First-principles data

We ran G0W0@r2SCAN on BaZnBi₂ (I4/mmm) and found that its Fermi-level band narrowing in r2SCAN-based single-shot GW is -6 %, its occupied quasiparticle bandwidth from one-shot GW on r2SCAN is 5.16 eV and its G_0W_0(r²SCAN) QP spectral weight Z at the Fermi energy is 0.705.
We ran G0W0@r2SCAN on ZrP₂ (Pnma) and found that its Fermi-level band narrowing in r2SCAN-based single-shot GW is -5 %, its occupied quasiparticle bandwidth from one-shot GW on r2SCAN is 7.31 eV and its G_0W_0(r²SCAN) QP spectral weight Z at the Fermi energy is 0.736.
When BaTaSe₃ (P6₃/mmc) is calculated with G0W0@r2SCAN, the Fermi-level band narrowing in r2SCAN-based single-shot GW is -5 %, the occupied quasiparticle bandwidth from one-shot GW on r2SCAN is 7.26 eV and the G_0W_0(r²SCAN) QP spectral weight Z at the Fermi energy is 0.642.
When Ba₅InI₄ (I4/m) is calculated with G0W0@r2SCAN, the Fermi-level band narrowing in r2SCAN-based single-shot GW is -1 %, the occupied quasiparticle bandwidth from one-shot GW on r2SCAN is 0.92 eV and the G_0W_0(r²SCAN) QP spectral weight Z at the Fermi energy is 0.63.
When In₃Te₂ (R3̄m) is calculated with G0W0@r2SCAN, the Fermi-level band narrowing in r2SCAN-based single-shot GW is -3 %, the occupied quasiparticle bandwidth from one-shot GW on r2SCAN is 7.26 eV and the G_0W_0(r²SCAN) QP spectral weight Z at the Fermi energy is 0.713.
We ran G0W0@r2SCAN on Ba₂Ta₅O₉ (P4/mmm) and found that its Fermi-level band narrowing in r2SCAN-based single-shot GW is -1 %, its occupied quasiparticle bandwidth from one-shot GW on r2SCAN is 10.16 eV and its G_0W_0(r²SCAN) QP spectral weight Z at the Fermi energy is 0.669.
We ran G0W0@r2SCAN on Ta₂Se₃ (P2₁/m) and found that its Fermi-level band narrowing in r2SCAN-based single-shot GW is -1 %, its occupied quasiparticle bandwidth from one-shot GW on r2SCAN is 7.61 eV and its G_0W_0(r²SCAN) QP spectral weight Z at the Fermi energy is 0.687.
When Sb₂Br₉ (P3̄m1) is calculated with G0W0@r2SCAN, the Fermi-level band narrowing in r2SCAN-based single-shot GW is -19 %, the occupied quasiparticle bandwidth from one-shot GW on r2SCAN is 4.12 eV and the G_0W_0(r²SCAN) QP spectral weight Z at the Fermi energy is 0.54.
We ran G0W0@r2SCAN on Hg2SiF5 (P21/m) and found that its Fermi-level band narrowing in r2SCAN-based single-shot GW is -8 %, its occupied quasiparticle bandwidth from one-shot GW on r2SCAN is 12.88 eV and its G_0W_0(r²SCAN) QP spectral weight Z at the Fermi energy is 0.607.
We ran G0W0@r2SCAN on Hg₃AsF₆ (P3̄1m) and found that its Fermi-level band narrowing in r2SCAN-based single-shot GW is -13 % and its occupied quasiparticle bandwidth from one-shot GW on r2SCAN is 9.77 eV.
When Hf₃ZnN (Pm3̄m) is calculated with G0W0@r2SCAN, the Fermi-level band narrowing in r2SCAN-based single-shot GW is 2 %, the occupied quasiparticle bandwidth from one-shot GW on r2SCAN is 8.16 eV and the G_0W_0(r²SCAN) QP spectral weight Z at the Fermi energy is 0.707.
We ran G0W0@r2SCAN on Sb₃Te₂ (R3̄m) and found that its Fermi-level band narrowing in r2SCAN-based single-shot GW is 0.00 %, its occupied quasiparticle bandwidth from one-shot GW on r2SCAN is 13.07 eV and its G_0W_0(r²SCAN) QP spectral weight Z at the Fermi energy is 0.75.